Calculations on a free-standing (010) film of 4 cation layers cut from antipolar orthorhombic (Pbca) ZrO2 (indexed on a 10.1 × 5.3 × 5.1 Å cell, bare) with r2SCAN+rVV10 (remark: this method missed its lab check) yield an interlayer relaxation between cation layers 1 and 2 relative to the bulk (numbered from the surface, averaged over both faces) of -4.5 % and an interlayer relaxation between cation layers 2 and 3 relative to the bulk (numbered from the surface, averaged over both faces) of 1.1 %.

With r2SCAN+rVV10, we obtain for a freestanding (001)-oriented monoclinic HfO2 (P21/c) thin film with a thickness of 3 cation layers (clean surface) (remark: this method missed its lab check; it may have no barrier to the lower form; only metastable) a percent change in the distance between cation planes 1 and 2 with respect to the bulk (counting from the side with the higher vacuum level) of 1.9 % and a percent change in the distance between cation planes 2 and 3 with respect to the bulk (counting from the side with the higher vacuum level) of 0.8 %.

With r2SCAN+rVV10, we obtain for a Pca2_1 Hf0.5Zr0.5O2 (111) slab in vacuum (5 cation layers) (spontaneous polarization along c, Hf/Zr/Hf/Zr plane sequence, 3 H2O/45 Å² adsorbed on each face, 1 H⁺/45 Å² shifted from the + face to the − face) (remark: not checked against measurements) a (d_1,2 − d_bulk)/d_bulk for cation planes numbered from the +P face of 0.4 %, a (d_2,3 − d_bulk)/d_bulk for cation planes numbered from the +P face of 0.0 %, a (d_3,4 − d_bulk)/d_bulk for cation planes numbered from the +P face of 0.0 % and a (d_4,5 − d_bulk)/d_bulk for cation planes numbered from the +P face of -0.2 %.

With r2SCAN+rVV10, we obtain for a free-standing (11-20) film of 6 cation layers cut from α (corundum, R-3c) Al2O3 (indexed on a 4.8 × 4.8 × 13.0 Å cell, with 1 × (O added as a peroxide) on each face per 36 Å² cell) (remark: not checked against measurements) an interlayer relaxation between cation layers 1 and 2 relative to the bulk (numbered from the surface, averaged over both faces) of 1.1 %, an interlayer relaxation between cation layers 2 and 3 relative to the bulk (numbered from the surface, averaged over both faces) of 0.2 % and an interlayer relaxation between cation layers 3 and 4 relative to the bulk (numbered from the surface, averaged over both faces) of 0.0 %.